DFT results

[optB88-vdW//rev-vdW-DF2] reaction MoH2Cp2* → MoHCp2* + H* on Mo(110) precovered with 11.4 O per nm², 1.75 nm² cell (remark: the same calculation in rev-vdW-DF2 missed its lab check on clean surfaces' barriers; the layer has a lower arrangement that the search missed; the barrier may be far too high, as the path may not begin at the reactant's lowest pose; the layer rearranges into a higher form than its reference, and a lower one may exist; only an estimate, as no saddle converged): energy of the activated complex relative to the reactant in the gas phase = -1.38 eV, difference in gas-referenced transition-state energy between the covered and clean surfaces (covered − clean) = 2.90 eV
[r2SCAN+rVV10//rev-vdW-DF2] the reaction Ru(cymene)(chd)* → Ru(cymene)* + chd* on Ru(0001) precovered with 5.0 O per nm², 1.59 nm² cell, chd: 1,3-cyclohexadiene, cymene: p-cymene (remark: the same calculation in rev-vdW-DF2 missed its lab check on clean surfaces' barriers; the barrier may be too high, as the path starts above the reactants' lowest state; the path may rise further; any barrier to entering the layer is left out; only an estimate, as no saddle converged): energy of the activated complex relative to the reactant in the gas phase = -0.36 eV